Crystal	Space group	System	Functional	Result
TaNb2WO6	R3	-	MGGAC	DOS within ~0.4 eV of EF 0.568 states/eV per atom
1T-NbTe2	P-3m1	-	vdW-DF3-opt2	DOS within ~0.4 eV of EF 0.624 states/eV per atom
Ca2CuPt3	R-3m	-	LDA	DOS within ~0.4 eV of EF 0.486 states/eV per atom
SrHg	Pm-3m	-	r2SCAN	DOS within ~0.4 eV of EF 0.650 states/eV per atom
Nb3VRu2	Pm	-	r2SCAN	DOS within ~0.4 eV of EF 0.842 states/eV per atom; max. Γ phonon freq. (computed cell) 287.0 1/cm; ΔH_mix relative to V2Ru (I4/mmm) and Nb2Ru (I4/mmm) 36.62 meV per atom
BaMgZnGa2	F222	-	PBEsol	DOS within ~0.4 eV of EF 0.514 states/eV per atom
Cd3Au3Ag2	C2/m	-	PBEsol	DOS within ~0.4 eV of EF 0.277 states/eV per atom; polycrystalline shear modulus in the Voigt-Reuss-Hill approximation 21.56 GPa; VRH Young's modulus 60.98 GPa; max. Γ phonon freq. (computed cell) 164.5 1/cm; Poisson's ratio (Voigt–Reuss–Hill average) 0.414; polycrystalline longitudinal sound velocity 3.319 km/s
NiFeS2	P-4m2	-	r²SCAN+SOC	DOS within ~0.4 eV of EF 0.647 states/eV per atom; largest atomic spin magnetic moment 3.053 μB; largest magnitude of the atomic orbital moment μL 0.061 μB
La5TiAl2C2	I4/mmm	-	PBEsol	DOS within ~0.4 eV of EF 0.774 states/eV per atom; polycrystalline shear modulus in the Voigt-Reuss-Hill approximation 40.43 GPa; VRH Young's modulus 101.5 GPa; max. Γ phonon freq. (computed cell) 524.4 1/cm; Poisson's ratio (Voigt–Reuss–Hill average) 0.255; polycrystalline longitudinal sound velocity 4.708 km/s
Al7P2N3Sb2	R3m	-	PBEsol	DOS within ~0.4 eV of EF 0.251 states/eV per atom
MgTiAg4	Cmmm	-	HSE06	DOS within ~0.4 eV of EF 0.350 states/eV per atom
V6Mo3MnCr2	Cmmm	under uniaxial strain of +2.4% in the [010] direction	HSE12s+SOC	DOS within ~0.4 eV of EF 0.593 states/eV per atom
ZrWSn2S8	C2/m	-	r2SCAN	DOS within ~0.4 eV of EF 0.358 states/eV per atom
CdPbGe2P4	I-4	-	LDA	DOS within ~0.4 eV of EF 0.224 states/eV per atom
MnPdNi10	C2/m	-	PBEsol	DOS within ~0.4 eV of EF 1.370 states/eV per atom; spin polarisation of the electronic states near the Fermi level -43.38 %; polycrystalline shear modulus in the Voigt-Reuss-Hill approximation 101.5 GPa; VRH Young's modulus 263.6 GPa; largest atomic spin magnetic moment 3.203 μB; Poisson's ratio (Voigt–Reuss–Hill average) 0.298
Sn2Mo2SSe7	P3m1	in the Ti2Mo2SSe7 lattice	rev-vdW-DF2	DOS within ~0.4 eV of EF 0.349 states/eV per atom